{"formula": "Zr3Ni2Ga6", "sg": "#59", "xc": "r²SCAN", "average volume of zirconium atoms by Bader partitioning [Å³]": 15.0, "average volume of nickel atoms by Bader partitioning [Å³]": 14.2, "average volume of gallium atoms by Bader partitioning [Å³]": 17.2}
{"formula": "Sc2WRh5B2", "sg": "#127", "xc": "r²SCAN", "Im ε_inter at ħω = 0.5 eV": 47, "Im ε_inter at ħω = 0.75 eV": 29, "Im ε_inter at ħω = 1 eV": 22, "Im ε_inter at ħω = 1.25 eV": 21, "Im ε_inter at ħω = 1.5 eV": 18, "Im ε_inter at ħω = 2 eV": 16}
{"formula": "PtZr6N4", "sg": "#63", "xc": "r²SCAN", "plasma energy ħω_p [eV]": 3.25, "root-mean-square Fermi velocity [×10⁵ m/s]": 3.90, "resistivity–mean free path product (ρλ) [×10⁻¹⁶ Ω m²]": 20.0, "lowest plasma frequency ωp [eV]": 2.49, "largest intraband plasma frequency [eV]": 4.05, "figure of merit ρλ along the optimal transport axis [×10⁻¹⁶ Ω m²]": 13.1}
{"formula": "Li2La2Ge3", "sg": "#63", "xc": "r²SCAN", "Im ε_inter at ħω = 3 eV": 17, "Im ε_inter at ħω = 5 eV": 9.1}